{"formula": "OH-terminated amorphous SiO2 (4.1 OH nm⁻²)", "case": "etch step (*O)SiF3 + HCl(g) + NH3(g) → *OH + NH3(g) + SiClF3(g) (HCl breaking the last Si-O back bond, with NH3 as the proton's relay; once the site has reacted with 2 HF), four-coordinate Si site, Si-F = 1.56/1.57/1.57 Å and Si-O = 1.60 Å in the initial state, 1.60 Å bond dissociates, 1.45 nm² periodic cell", "xc": "r²SCAN+rVV10", "remark": "one patch of a glass that a learned potential made; one site of one small amorphous model; the surface is metastable, as it has a lower form", "zero-point energy correction to the reaction energy from separated reactants to separated products [eV]": 0.11}
{"formula": "AlN(0001) slab at 75 % F coverage, counted per top-layer Al", "case": "etch step *AlF + *N + HF(g) + HF(g) → *AlF-F + *N-H + HF(g) (HF splitting its H-F bond over AlF and N, with a second HF as the proton's relay), site with one N initially coordinated to four Al (1.91, 1.93, 1.94, 1.95 Å), 1.00 nm² surface cell", "xc": "r²SCAN+rVV10", "remark": "other bonds change too; the polar slab has an unscreened field", "zero-point energy correction to the reaction energy from separated reactants to separated products [eV]": 0.13}
{"formula": "amorphous Si3N4 with 4.3 NH2 and 4.3 NH per nm²", "case": "etch step (*N)SiF3 + HF(g) + NH3(g) → *NH + NH3(g) + SiF4(g) (HF breaking the last Si-N back bond, with NH3 as the proton's relay; once the site has reacted with 2 HF), at the Si that starts bonded to F at 1.57, F at 1.58, F at 1.59 and N at 1.68 Å, whose 1.68 Å bond breaks, 1.16 nm² cell", "xc": "r²SCAN+rVV10", "remark": "its edge-sharing tetrahedra may be unusually reactive; one patch of a glass that a learned potential made; one site of one small amorphous model; the reference surface relaxed to a lower form; the surface is metastable, as it has a lower form", "zero-point energy correction to the reaction energy from separated reactants to separated products [eV]": 0.09}
{"formula": "Ta(110) with 7.3×10¹⁴ F/cm² on its terrace", "case": "etch step *TaOF2 + *F → TaOF3(g) (the Ta is an adatom, and takes F from the terrace), surface area of 1.23 nm² per cell", "xc": "r²SCAN+rVV10", "zero-point vibrational energy correction to the reaction energy, final state the separated products [eV]": 0.00}